First-principles data

At the rev-vdW-DF2 level, Rh in place of one Mo atom in the top plane of the Mo(100) surface shows a Rh height above the topmost atoms of the clean surface of -0.09 Å, an off-site relaxation distance of rhodium of 0.24 Å, a Rh–Mo NN distance of 2.64 Å, a Rh Bader charge of -0.76 e and a Δr_max (host atoms) of 0.27 Å.

According to r²SCAN ΔSCF on r²SCAN+rVV10 geometries, a surface Ga atom (bonded to 3 As, and to O of the adsorbate; 0.4 Å below the adsorbate-free surface's top heavy atom) beside intact adsorbed RuO4 on clean GaAs(110) slab (adsorbed at a surface density of 0.74 × 10¹⁴ per cm²) (remark: its lab check passed, but had no case like this; partly dissociated, with a bond stretched by over 18%; a bond of the surface opens) has a XPS chemical shift of Ga 2p3/2 from the substrate component of -0.40 eV, an initial-state contribution to the Ga 2p3/2 core-level shift relative to the substrate peak of -0.66 eV and a final-state (screening) contribution to the Ga 2p3/2 binding energy shift from the substrate line of 0.26 eV.